Within DFT (PBEsol), the (100) surface plane of LaAg2Al2 [P4/nmm] (8.8 Å film) is found to have a surface formation energy of 1.22 J m⁻².
The (100) surface plane of AgBiSTe [P4/nmm] (11.7 Å film) was studied in HSE06 hybrid DFT (remark: doubtful: it includes the strain energy of another functional's geometry), where its surface formation energy equals 0.18 J m⁻².
The (110) surface of MgVO3 [Cmcm] (9.3 Å film) was studied in PBEsol+SOC (remark: doubtful: it includes the strain energy of another functional's geometry), where its surface formation energy equals 1.21 J m⁻².
The (11-20) surface plane of Zn3S2Te [P3m1] (7.9 Å film) was studied in r2SCAN meta-GGA, where its surface formation energy equals 0.30 J m⁻².
Within HSE06 hybrid DFT, the (11-20) surface plane of YScAsTe [R3m] (6.0 Å film) (remark: doubtful: it includes the strain energy of another functional's geometry) is found to have a surface formation energy of 1.06 J m⁻².
Within r2SCAN meta-GGA, the (010) surface plane of LiFeAl2O6 [C2/m] (4.2 Å film) (remark: not the ground state) is found to have a surface formation energy of 1.73 J m⁻².
The (110) surface plane of LaPt [Fm-3m] (16.8 Å film) was studied in HSE06 hybrid DFT (remark: doubtful: it includes the strain energy of another functional's geometry), where its surface formation energy equals 1.01 J m⁻².
Within vdW-DF-C09, the (100) surface plane of Mg6AuZn [I4/mmm] (6.8 Å film) (remark: doubtful: it includes the strain energy of another functional's geometry) is found to have a surface formation energy of 1.07 J m⁻².